DFT results

* monoclinic PtSe₆Ta₂ [C2/m, No. 12], freestanding sheet, 1 layer: mBEEF electronic density of states near the Fermi level (within about 0.2 eV) 0.144 states/eV per atom
* (10-11)-oriented trigonal Ba₂Ca₇ surface [P-31m, No. 162], 10.1 Å film: optB88-vdW electronic density of states near the Fermi level (within about 0.2 eV) 1.213 states/eV per atom
* MgPt3 [Pm-3m], (111) surface, 6.8 Å film: SCAN+rVV10 electronic density of states near the Fermi level (within about 0.2 eV) 0.828 states/eV per atom
* (10-11)-oriented rhombohedral Hf₃N₂ surface [R-3c, No. 167], 6.8 Å film: DFT-r2SCAN electronic density of states near the Fermi level (within about 0.2 eV) 0.555 states/eV per atom
* Ti3InN [C2/m], (100) surface, 13.3 Å film: r²SCAN+SOC electronic density of states near the Fermi level (within about 0.2 eV) 0.790 states/eV per atom
* (100)-oriented tetragonal CeCoSb₂ surface [P4/nmm, No. 129], 8.6 Å film: DFT (LDA) electronic density of states near the Fermi level (within about 0.2 eV) 1.266 states/eV per atom, maximum local spin moment 0.000 μB
* Ca3Ga4Si2 [C2/m], (001) surface, 16.5 Å film: DFT (LDA) electronic density of states near the Fermi level (within about 0.2 eV) 0.288 states/eV per atom
* (100)-oriented tetragonal GeNiZr₄ surface [I422, No. 97], 13.0 Å film: DFT (LDA) electronic density of states near the Fermi level (within about 0.2 eV) 1.243 states/eV per atom
* (10-10)-oriented hexagonal Al₃Ga₂IrSc₃ surface [P-62m, No. 189], 11.5 Å film: DFT-r2SCAN electronic density of states near the Fermi level (within about 0.2 eV) 0.538 states/eV per atom
* RhZn, (110)-oriented film, about 10 Å thick, with Ni for the outermost Rh: DFT-r2SCAN electronic density of states near the Fermi level (within about 0.2 eV) 0.485 states/eV per atom
* monoclinic Mo₂ReSe₈W [Pm, No. 6], freestanding sheet, 3 layers: r²SCAN+D3(BJ)-ATM electronic density of states near the Fermi level (within about 0.2 eV) 0.422 states/eV per atom
* (110)-oriented monoclinic Ag₈MgSn₂ surface [C2/m, No. 12], 11.8 Å film: HSE12s electronic density of states near the Fermi level (within about 0.2 eV) 0.297 states/eV per atom